Simulation summary

Within r²SCAN, BaIrP (P2₁3) is found to have a formation energy of -1.1 eV/atom.
Within r²SCAN+U, LiV₂Br₆ (Fdd2) is found to have a formation energy of -1.2 eV/atom.
Cs₄BaAs₂ (C2/c) was studied in PBE, where its formation energy equals -0.5 eV/atom.
Gd3ScO6 (R-3) was studied in PBE, where its formation energy equals -3.5 eV/atom.
Within r²SCAN+U, Ca₃Fe₂O₅ (P1) is found to have a formation energy of -2.5 eV/atom.
Within r²SCAN, Cs2ThI3Cl3 (P1) is found to have a formation energy of -2.1 eV/atom.
Within r²SCAN, YbY₂O₄Cl (P4/mmm) is found to have a formation energy of -3.4 eV/atom.
LiSnS₂ (P3̄m1) was studied in PBEsol, where its formation energy equals -0.7 eV/atom.